Calculated properties

Formula & Symmetry & Case & Functional & Remark & Result \\
\hline
tetragonal Sc$_{2}$AgGa$_{2}$ & P4/mbm & - & DFT (PBEsol) & - & density of states within about 0.2 eV of the Fermi level 0.648 states/eV per atom; shear modulus (Hill average) 56.03 GPa; Young's modulus (Hill average) 139.8 GPa; elastic constant C11 163.3 GPa; elastic constant C12 53.02 GPa; elastic constant C13 70.54 GPa \\
Ni3In2Se2 & R-3m & S substituting for Se, 1 in 8 & r2SCAN meta-GGA & - & density of states within about 0.4 eV of the Fermi level 0.469 states/eV per atom \\
tetragonal SrIrGe$_{3}$(100) & I4mm & t$_{film}$ = 6.7 Å & DFT (PBEsol) & - & density of states within about 0.2 eV of the Fermi level 0.566 states/eV per atom \\
cubic PdIn & Pm$\bar{3}$m & silicon substitutional on indium, 1 in every 16 substituted & HSE06 hybrid DFT & doubtful & substitution energy 0.89 eV \\
Pt2Ni5Ga2 & C2/m & - & PET-OMat-S (machine-learned potential) & - & volume 12.6 Å³ per atom \\
monoclinic Bi$_{3}$SbSe$_{3}$ & P2$_{1}$/m & magnesium substitutional on bismuth (next to 1 Sb and 5 Se), 1 in every 12 substituted & MACE-MPA-0 (machine-learned potential) & - & substitution energy -1.32 eV \\
tetragonal TiTa$_{2}$Ge$_{2}$(100) & P4/mbm & t$_{film}$ = 10.1 Å & r2SCAN+SOC & - & density of states within about 0.2 eV of the Fermi level 0.708 states/eV per atom \\
Pb5Se2Te3 & Immm & (100) surface, 8.9 Å film & CHGNet 0.3.0 (machine-learned potential) & doubtful: the cells may differ in a second way, such as a distortion that only some of them made, so their differences needn't come from the stated change & surface energy 0.15 J/m² \\